Computed values

## missing O atom near the interface of amorphous SiO2 with amorphous InGaZnO4, atomistic model 2, interface 2, depth 3.4 Å into a-InGaZnO4, CN(Ga) = 1, CN(In) = 1, CN(Zn) = 1
HISS results
remark: one site in one model; the glass itself may hold the carrier; includes a wider rearrangement of the stack; a lower structure may be missing; the same calculation in HSE06 missed its lab check
ε(+2/0) − E_VBM, a-InGaZnO4: 2.86 eV